| Formula | Symmetry | Theory | E(VB) − E(VB−1) [eV] |
|---|---|---|---|
| AgGa₅Te₈ | C2 | r2SCAN+rVV10 | 0.05 |
| Rb₂Y₂PtO₆ | C2/m | r2SCAN | 0.00 |
| Cs₂CdHfS₄ | Fddd | r2SCAN+rVV10 | 0.00 |
| BaPdO2 | Cmcm | r2SCAN | 0.52 |
| ZnZrO₃ | R3̄c | r2SCAN | 0.00 |
| C₂₄H₁₀N₂Na₂O₁₈Zn₄ | C2/m | r2SCAN+rVV10 | 0.00 |
| CsTa(AsO4)2 | C2/m | r2SCAN | 0.01 |
| C16H6F10N2 | P-1 | r2SCAN+rVV10 | 0.36 |
| orthorhombic AgNbO₃ | Pbcm | r2SCAN | 0.00 |
| KTh₂(PO₄)₃ | C2/c | r2SCAN | 0.00 |
| K₃Pm₂BiSe₆ | C2/m | r2SCAN+rVV10 | 0.02 |
| Mg₅TiO₄(BO₃)₂ | Pmc2₁ | r2SCAN | 0.00 |
| C₆H₄IN₃ | P2₁/c | r2SCAN+rVV10 | 0.00 |
| Na₂CdPt₂O₆ | C2/m | r2SCAN | 0.31 |
| YMgCuP2 | P3m1 | r2SCAN | 0.00 |
| Rb3TaTeSe3 | R3m | r2SCAN+rVV10 | 0.02 |
| Na₂Tm₂B₂TeO₁₀ | P2₁/c | r2SCAN | 0.00 |
| IrSiSe | P21/c | r2SCAN | 0.00 |
| Hg(NO₃)(OH) | P2₁/c | r2SCAN+rVV10 | 0.00 |
| TiSe₂O₅ | C2/c | r2SCAN+U+rVV10 | 0.42 |
| Ba₃ThSe₅S₂ | Imm2 | r2SCAN+rVV10 | 0.23 |
| AgGaAl₄S₈ | P4̄2m | r2SCAN | 0.00 |
| ZnAu2(CN)8·8H2O | P-1 | r2SCAN+rVV10 | 0.44 |
| Cs₂InP | Amm2 | r2SCAN+rVV10 | 0.85 |
| 4H-SnSe₂ | P6₃mc | r2SCAN+rVV10 | 0.00 |
| Rb₂Mo₂O₇ | P1̄ | r2SCAN | 0.00 |
| Ca₃Al₃N₅ | P1̄ | r2SCAN | 0.16 |
| SrAgAlF₆ | P3̄1c | r2SCAN | 0.00 |
| CsPmMo2O8 | P-3m1 | r2SCAN | 0.00 |
| Na₂Al₂O(BO₃)₂ | P3̄1c | r2SCAN | 0.00 |
| MgMo2O7 | P21/c | r2SCAN | 0.00 |
| Rb7NaSi8 | Pa-3 | r2SCAN | 0.00 |